| Formula | Symmetry | System | Method | Result |
|---|---|---|---|---|
| WTe2 | - | two-dimensional (2D) nanosheet | HSE06@PBE | computed band gap 1.53 eV |
| LiCdB2 | P-3m1, trigonal | superlattice period 4 + 4 | DFT-PBE | computed band gap 0.00 eV |
| NbWSSe3 | Pmm2, orthorhombic | - | r2SCAN+rVV10 | lattice constant a 3.357 Å; lattice constant b 12.80 Å; lattice constant c 5.809 Å; density 7.262 g/cm³; mean distance to the nearest neighbour 2.501 Å; mean distance from W to its 6 nearest neighbours 2.521 Å |
| IrPtNi2GeSi3 | Pm | 1 + 1 superlattice | DFT-PBEsol | formation energy -0.61 eV/atom |